| Crystal | Symmetry | Theory | Calculated band gap with spin-orbit coupling [eV] |
|---|---|---|---|
| Ca2RuIrSi2 | P-4m2 | r2SCAN | 0.00 |